## SnCdCa₂Br₈ [P2/m]
r2SCAN+rVV10 shifted to the HSE06 gap results
long-wavelength refractive index: 1.98
electronic part of the relative permittivity (εel): 3.93
refractive index n (λ = 589 nm): 2.06
Δn(λ → ∞): 0.057
Δn at 589 nm: 0.062
Abbe's number: 18

## CoBaN₃ [C2/m]
r2SCAN shifted to the HSE06 gap results
long-wavelength refractive index: 2.49
electronic part of the relative permittivity (εel): 6.20
refractive index n (λ = 589 nm): 3.07
Δn(λ → ∞): 1.298
Δn at 589 nm: 1.623
direct absorption onset at α = 1 μm⁻¹: 2.10 eV

## AlAuS₂ [Pccm]
r2SCAN+rVV10 shifted to the HSE06 gap results
long-wavelength refractive index: 2.47
electronic part of the relative permittivity (εel): 6.12
refractive index n (λ = 589 nm): 2.68
Δn(λ → ∞): 0.368
Δn at 589 nm: 0.626
direct absorption onset at α = 1 μm⁻¹: 2.54 eV

## C7H5KOS [C2/c]
r2SCAN+rVV10 shifted to the HSE06 gap results
long-wavelength refractive index: 1.83
electronic part of the relative permittivity (εel): 3.35
refractive index n (λ = 589 nm): 1.89
Δn(λ → ∞): 0.243
Δn at 589 nm: 0.284
Abbe's number: 17

## IrHoF₇ [P2₁]
r2SCAN shifted to the HSE06 gap results
long-wavelength refractive index: 1.66
electronic part of the relative permittivity (εel): 2.74
refractive index n (λ = 589 nm): 1.91
Δn(λ → ∞): 0.086
Δn at 589 nm: 0.231
direct absorption onset at α = 1 μm⁻¹: 2.19 eV

## Pb₂BO₃F [P6₃/m]
r2SCAN shifted to the HSE06 gap results
long-wavelength refractive index: 1.98
electronic part of the relative permittivity (εel): 3.92
refractive index n (λ = 589 nm): 2.04
Δn(λ → ∞): 0.094
Δn at 589 nm: 0.112
Abbe's number: 24

## PuRaBr₆ [R3̄]
r2SCAN+rVV10 shifted to the HSE06 gap results
long-wavelength refractive index: 1.93
electronic part of the relative permittivity (εel): 3.72
refractive index n (λ = 589 nm): 2.15
Δn(λ → ∞): 0.028
Δn at 589 nm: 0.160
direct absorption onset at α = 1 μm⁻¹: 2.10 eV

## RbMgCl₃ (rubidium magnesium chloride) [P6₃/mmc]
r2SCAN+rVV10 shifted to the HSE06 gap results
long-wavelength refractive index: 1.67
electronic part of the relative permittivity (εel): 2.79
refractive index n (λ = 589 nm): 1.69
Δn(λ → ∞): 0.003
Δn at 589 nm: 0.003
Abbe's number: 53